DFT results

| compound | symmetry | system | method | remark | result |
|---|---|---|---|---|---|
| clean Mo(110) surface | - | C atom (bonded to H and 2 C, and to 3 Mo of the surface; one of 2 alike) of intact adsorbed (benzene)(1,3-cyclohexadiene)ruthenium, surface coverage 0.89 nm⁻² | r²SCAN+rVV10 | partly dissociated, with a bond stretched by over 18% | C–H bond length 1.12 Å; d<sub>min</sub>(C–C) 1.48 Å; longest C-C bond distance 1.51 Å; min. C-Mo bond length (to surface) 2.46 Å; d<sub>max</sub>(C–Mo) to the surface 2.50 Å; height above the topmost non-hydrogen atom of the adsorbate-free surface 1.9 Å |
| Al-substituted rutile TiO<sub>2</sub> (16-f.u. supercell, 2 Al_Ti, 1 oxygen vacancy) | - | lowest arrangement found, (101) film strained 50% of the way to the lattice of IrO2, space group Cm, the ideal rutile cell's axes | DFT-LDA | not checked against measurements; the rutile cell can't hold a distortion that may lower it; functionals give different space groups; for one orientation of the dopants; undoped rutile TiO2 comes out much too soft; includes local shifts around the defects | average polar shift of Ti in the a direction 0.035 Å; avg. Ti polar shift ∥ b 0.033 Å; mean Ti polar displacement along the c axis 0.000 Å |
| non-crystalline In–Ga–Zn oxide with [In]:[Ga]:[Zn] = 5:1:3 | - | O atom (bonded to 2 In and 1 Ga; to 3 In and 1 Ga without the defect; 2.78 Å from the defect) at interstitial H (charge -1; as a hydroxyl; nearest metals Ga at 2.4 Å, In at 2.4 Å, In at 2.7 Å, Ga at 2.9 Å and In at 2.9 Å) | r2SCAN meta-GGA | such values missed their lab check; a learned potential made the glass; the structure isn't a minimum in HSE06; metals trap two of the electrons, and in HSE06 such forms are almost never as stable as charge +1; includes a lasting rearrangement of the glass | ¹⁷O quadrupolar coupling constant C_Q 5.22 MHz; asymmetry parameter η of the electric field gradient tensor 0.30 |
| a 3-layer stack of GaS in AbbA BccB CaaC stacking | - | sites lettered from the bottom, anions in capitals | r²SCAN+rVV10 | not checked against measurements | mean on-site electrostatic potential of layer 2 with respect to that of layer 1 (layers labeled from the bottom) -4.6 mV; number of electrons transferred per unit area from layer 1 to layer 2 above it 0.49 ×10¹² cm⁻²; mean on-site electrostatic potential of layer 3 with respect to that of layer 2 (layers labeled from the bottom) -15.9 mV; number of electrons transferred per unit area from layer 2 to layer 3 above it 0.54 ×10¹² cm⁻² |
| adsorbed methanol on the bare (110) surface of tungsten | - | coverage 0.88 × 10¹⁴ cm⁻², molecular state | vdW-DF2 | the same calculation in r2SCAN+rVV10 missed its lab check | binding energy to the surface (negative if bound) -0.69 eV |
| reaction Ru(dmpd)2* + H* → Ru(dmpd)* + Hdmpd* on Ru(0001) precovered with 5.0 H per nm² | - | 1.59 nm² cell, Hdmpd: 2,4-dimethyl-1,3-pentadiene, dmpd: 2,4-dimethylpentadienyl | optB88-vdW//rev-vdW-DF2 | the same calculation in rev-vdW-DF2 missed its lab check on clean surfaces' barriers; the search may have missed a lower arrangement of the layer; the barrier may be too low, as DFT didn't follow the whole path; DFT didn't follow the whole path | activation barrier with respect to the separately adsorbed reactants 1.05 eV |
| reaction tmeda* → CH3N(CH2)CH2CH2N(CH3)CH3* + H* on Si-terminated CoSi2(111) | - | tmeda: tetramethylethylenediamine | harmonic transition-state theory on RPBE//rev-vdW-DF2 | - | log₁₀ of the forward rate constant k<sub>f</sub> (s⁻¹) at 200 °C -0.7; log₁₀ of the forward rate constant k<sub>f</sub> (s⁻¹) at 300 °C 1.6; log₁₀ of the forward rate constant k<sub>f</sub> (s⁻¹) at 400 °C 3.2; log10 k<sub>b</sub> (s⁻¹ per site, unit coverages) at 300 °C 4.6; log10 of the reactive uptake coefficient per gas-surface collision at T = 300 °C -19.0 |
| a-SiO<sub>2</sub> surface at a coverage of 4.1 OH/nm² | - | band of the Si-O stretch of OH bonded to Si (mixed with the bend of OH bonded to Si; motion of the slab's own bonds; the higher in wavenumber of 2 such; one mode per cell) at the reacting site after the step O-H* + O-HfCl3* → (O)2HfCl2* + HCl (earlier: HfCl4 binds at O-H and loses Cl as HCl), cell covering 1.5 square nanometres | GGA-PBEsol | such values missed their lab check in r2SCAN+rVV10; one small patch, and a learned potential made the glass; the product may have lower forms | band position (harmonic approximation) 1014 cm^-1 |
| initially bare NiSi(010), in the setting Pnma, whose b is the shortest axis, after adsorbing 14.2 Cl per nm² | - | reaction 1/2 Cl2(g) → Cl(surface), 1.13 nm² cell | r²SCAN+rVV10 | not checked against measurements; a rebuilt layer, which a real surface needn't reach; the starting surface has a lower form | cumulative average reaction energy up to this coverage, starting from zero -1.85 eV; average ΔE of reaction over the coverage range from 10.6 per nm² to the present coverage -1.21 eV |
| cleavage of hydrogen from surface-bound CH<sub>3</sub>CHCH<sub>2</sub>, with CH<sub>2</sub>CHCH<sub>2</sub> and H both staying adsorbed, on NiSi<sub>2</sub>(111) terminated by silicon | - | - | rev-vdW-DF2 | - | d<sub>TS</sub>(C-H), breaking bond 1.38 Å; transition-state imaginary-mode wavenumber with immobile slab atoms, sign dropped 789 cm^-1; Q<sub>ads</sub>^TS (Bader, net) -0.55 e; ZPVE correction to the forward barrier height -0.17 eV |
| Nb in place of Ti at the 180° domain wall on (100) in tetragonal PbTiO3 | - | with a and b clamped to SrTiO3, charge +1, defect at (0.5, 0.5, 0.5) of the non-polar parent's cell, one defect per 145 Å² of wall | LDA on r²SCAN+rVV10 geometries | not checked against measurements; uncorrected for its images' field, which can attract the wall | binding energy of the defect to the domain wall, positive for attraction 0.031 eV; abs(E<sub>domain</sub> 1 − E<sub>domain</sub> 2) of the defect 0.001 eV |
| gas-phase electron-impact dissociative ionization Zn(SH)<sub>2</sub> + e⁻ → SH⁺ + Zn(SH) + 2e⁻ | - | - | CCSD(T)//ωB97X-D3(BJ) | not checked against measurements | 0 K thermochemical limit for the reaction 14.00 eV |
| OH-terminated α-Al<sub>2</sub>O<sub>3</sub>(0001) with 5.1 terminal OH nm⁻² and 5.1 bridging OH nm⁻² | - | band of the O-H stretch of OH bonded to Al (7 modes per cell), cell covering 1.4 square nanometres | GGA-PBEsol | such values missed their lab check in r2SCAN+rVV10 | intensity-weighted mean harmonic frequency 3782 cm^-1 |
| Al<sub>7</sub>BN<sub>8</sub> | Cm | Y<sub>Al</sub>, ordered alloy, Wyckoff position 4b, coordinated by 4 N at an average distance of 1.90 Å | r²SCAN with HSE06 band edges | - | ZPL energy for electron capture by the +2 charge state 3.84 eV; Franck-Condon shift d<sub>FC</sub> for capture of an electron by a center of charge +2 3.12 eV; mean phonon energy ħω for electron capture at q = +2 40 meV; lower-bound Huang-Rhys factor for capture of an electron by the defect with charge +2 77.3; configuration-coordinate crossing-point barrier for electron capture by the +2 charge state 0.04 eV |
| reaction cyclo[CH2CH2CH2CH2CH2]* → cyclo[CH2CH2CH2CH2CH]* + H* on Al-terminated γ-TiAl(110) | - | - | rev-vdW-DF2 | this method missed its lab check | intrinsic activation energy of the surface step, from the adsorbed reactant 1.41 eV; apparent activation barrier, referenced to the gas-phase reactant 1.05 eV |
| WSi<sub>2</sub> (tungsten silicide) | - | step running along the [1-10] direction on the (110) facet, C11b structure, unreconstructed, one layer high, from the vicinal (1 1 -1) surface with terraces 7.8 Å wide, lowest-energy edge termination in PBEsol at midway chemical potentials, whose least coordinated atom is Si with 5 neighbours, with 1 more Si atom per period than the crystal and its terraces would have, for the W atom with 8 neighbours within 3.13 Å | GGA-PBEsol | - | displacement u<sub>⊥</sub> from the bulk lattice site (normal to the vicinal plane, positive outwards) -0.14 Å; mean bond-length relaxation (d − d<sub>bulk</sub>)/d<sub>bulk</sub> -1.7 %; ε<sub>d</sub> − E<sub>F</sub> (occupied states only) -2.57 eV |